Simulation summary

* Ag3TiF7 in R3m, -1% uniaxial strain along [11-20]: r2SCAN lattice constant c 9.752 Å, density 5.776 g/cm³, mean distance to the nearest neighbour 2.062 Å, shortest distance from F to its first shell of neighbours 1.916 Å, longest distance from F to its first shell of neighbours 1.979 Å, mean transverse strain 0.383 %
* WGe$_{2}$ in I4/mmm, +1.5% uniaxial strain along [100]: r²SCAN+SOC volume 15.2 Å³ per atom
* Zr$_{3}$SiSe in Cmcm, +2.4% biaxial strain in the (001) plane, other dimensions held: MACE-MPA-0 (machine-learned potential) energy relative to the unstrained cell 15.01 meV/atom, mean in-plane stress, positive in tension 4.415 GPa
* Na$_{4}$LiInO$_{4}$ in C2: PBEsol formation energy -1.38 eV per atom
* chalcopyrite CuGaSe$_{2}$, +2.25% biaxial strain in the (110) plane: HSEsol calculated smallest direct gap 1.260 eV, energy relative to the unstrained cell 8.806 meV/atom, mean in-plane stress, positive in tension 2.837 GPa [measured: unstrained CuGaSe2 (chalcopyrite, I-42d): band gap = 1.67 eV (direct)]
* LaRhSi in P4/nmm: PET-OMat-S (machine-learned potential) volume 21.4 Å³ per atom
* TiGe$_{2}$ in I4/mmm: PBEsol+DMFT largest lasting moment of a d shell in the paramagnet 0.222 μB, largest instantaneous moment of a d shell 1.647 μB, mass enhancement of the quasiparticles 1.158
* CaPb$_{2}$F$_{6}$ in Immm: PBEsol transverse speed of sound in a polycrystal 1.970 km/s, elastic Debye temperature 262.8 K